gas-phase dissociative electron attachment e⁻ + HfCl3(OiPr) → HfCl2(OiPr)⁻ + Cl
functional: B2GP-PLYP-D3(BJ)//ωB97X-D3(BJ)
remark: not checked against measurements
thermochemical threshold energy at 0 K: 4.41 eV